DFT results

## intermetallic Pt3Ag2 (P-3m1)
SevenNet-l3i5 (machine-learned potential) results
ΔEf: 0.0 eV atom⁻¹